At the r²SCAN+rVV10 level, the clean m-WO3(001) surface with an adsorbed Mo_2 cluster (most favorable stacked or standing-up configuration) (remark: an atom lies within the surface) shows a smallest Mo-Mo separation within the cluster of 2.16 angstrom, a nearest-neighbor distance to a surface O atom of 1.98 angstrom, a Bader net charge on the supported cluster (positive = electron-deficient) of 2.09 e, a net Hirshfeld spin moment of the cluster of 1.1 Bohr magnetons and a cluster–support adhesion energy, E_adh (gas-phase cluster fixed in the adsorbed geometry as reference, positive for binding) of 5.40 eV.